{"formula": "delafossite CuCoO2", "sg": "R-3m", "xc": "r2SCAN meta-GGA", "shear modulus [GPa]": 77.8, "Young's modulus [GPa]": 207}
{"formula": "Cu2MoO4", "sg": "P4/nbm", "xc": "HSE06 hybrid DFT", "calculated least direct gap [eV]": 3.29, "calculated band gap with spin-orbit coupling [eV]": 3.24, "density [g/cm³]": 3.55, "energy above competing phases [meV/atom]": 55}
{"formula": "Cd₄SeS₃", "sg": "Pmn2₁, no. 31", "case": "V_Cd⁰ center", "xc": "r2SCAN+rVV10", "change of the net moment by a vacancy [μB]": 0.00}
{"formula": "Ta₃W₄C₃", "sg": "I4/mmm, no. 139", "xc": "r2SCAN meta-GGA", "net moment [μB per atom]": 0.00}
{"formula": "LiMg2Al2PTe4", "sg": "C2221", "xc": "r2SCAN meta-GGA", "shear modulus [GPa]": 16, "Young's modulus [GPa]": 43}
{"formula": "Ni₄Al₃Ge", "sg": "Im3̄m, no. 229", "xc": "DFT-LDA", "net moment [μB per atom]": 0.00}
{"formula": "In3TaO7", "sg": "C2221", "xc": "HSE06 hybrid DFT", "volume [Å³ per atom]": 12.5}
{"formula": "Co2CuTe", "sg": "P-3m1", "xc": "r2SCAN meta-GGA", "shear modulus [GPa]": 20, "Young's modulus [GPa]": 51}
{"formula": "ReTcO", "sg": "P6₃mc, no. 186", "xc": "r2SCAN meta-GGA", "net moment [μB per atom]": 0.00}
{"formula": "Hf3Te4", "sg": "P63/m", "case": "(21-30) surface", "xc": "r2SCAN+rVV10", "surface energy [J/m²]": 0.85}
{"formula": "CaYCoRuSi₂", "sg": "P4̄m2, no. 115", "xc": "r2SCAN meta-GGA", "energy of formation [eV per atom]": -0.68}
{"formula": "Zr5MnSi3", "sg": "P-62m", "xc": "r2SCAN meta-GGA", "energy of formation [eV per atom]": -0.60}
{"formula": "Rb₄ZnTe₅", "sg": "C2/c, no. 15", "xc": "r2SCAN+rVV10", "volume [Å³ per atom]": 38.6}
{"formula": "SrNb₂Se₄ (010) surface", "sg": "Cmm2, no. 35", "xc": "r2SCAN+rVV10", "surface energy [J/m²]": 0.89}
{"formula": "spinel cadmium aluminum oxide", "xc": "r2SCAN+rVV10", "volume [Å³ per atom]": 10.4}
{"formula": "Cu₂ReCl₆", "sg": "Pnn2, no. 34", "xc": "r2SCAN+rVV10", "bulk modulus [GPa]": 28}
{"formula": "Cs2RbCuWSeS4", "sg": "P21/m", "case": "face: (2 0 1)", "xc": "r2SCAN+rVV10", "share of the equilibrium shape on its main form of face [%]": 22, "flatness of the equilibrium shape": 1.2, "sphericity of the equilibrium shape": 0.91, "formation energy of a 5 nm particle [eV per atom]": -0.989, "share of the equilibrium shape on {201} [%]": 0.0}
{"formula": "Fe₃Al₂Si₄ (110) surface", "sg": "Cmcm, no. 63", "case": "without spin polarization", "xc": "r2SCAN meta-GGA", "surface energy [J/m²]": 1.93}
{"formula": "Cs8(SH)4(SeH)3F", "sg": "Pm", "case": "(11-1) surface", "xc": "r2SCAN+rVV10", "surface energy [J/m²]": 0.24}
{"formula": "Mg3Ni2", "sg": "P4132", "case": "(310) surface, no spin", "xc": "r2SCAN meta-GGA", "remark": "perhaps lowered by a distortion", "surface energy [J/m²]": 1.07}
{"formula": "Zr3Ta6C7", "sg": "P-31m", "xc": "DFT (PBEsol)", "bulk modulus [GPa]": 253}
{"formula": "TiMo₃C₄", "sg": "R3m, no. 160", "xc": "r2SCAN meta-GGA", "energy of formation [eV per atom]": -0.35}
{"formula": "SrLa2O3S", "sg": "R3m", "xc": "HSE06 hybrid DFT", "calculated least direct gap [eV]": 4.46}
{"formula": "PbCdO₂", "sg": "C2/c, no. 15", "xc": "G0W0 with spin-orbit coupling", "calculated band gap [eV]": 2.61}
{"formula": "LiLaCu2Se3", "sg": "Pnma", "xc": "HSE06+D3", "energy of formation [eV per atom]": -1.21}
{"formula": "CaFeTiSb2(PO4)6", "sg": "R3", "xc": "r2SCAN+U", "shear modulus [GPa]": 48, "Young's modulus [GPa]": 116}
{"formula": "Ti14W4B4C17", "sg": "P-3m1", "xc": "r2SCAN meta-GGA", "volume [Å³ per atom]": 9.9}
{"formula": "Lu₇Pt₁₆Cu₈Be", "sg": "I4/mmm, no. 139", "xc": "r2SCAN meta-GGA", "bulk modulus [GPa]": 176}
{"formula": "Pd₃Au₃Zn₂Al₄ (001) surface", "sg": "P1, no. 1", "xc": "the study of adsorption in BEEF-vdW (on RPBE's structures)", "spread of the adsorption energy of H over BEEF-vdW's ensemble [eV]": 0.09, "spread of the adsorption energy of CO over BEEF-vdW's ensemble [eV]": 0.15, "spread of the adsorption energy of H less that of CO over BEEF-vdW's ensemble [eV]": 0.08}
{"formula": "CoOsSiP₇ (301) surface", "sg": "Pc, no. 7", "case": "without spin polarization", "xc": "r2SCAN meta-GGA", "remark": "may be polar", "surface energy [J/m²]": 1.47}
{"formula": "Mg2Sc2Zr6C3N7", "sg": "Cmmm", "xc": "DFT-LDA", "volume [Å³ per atom]": 11.5}
{"formula": "PbBi6O4(PO4)4", "sg": "P-1", "xc": "HSE06 hybrid DFT", "energy of formation [eV per atom]": -1.81}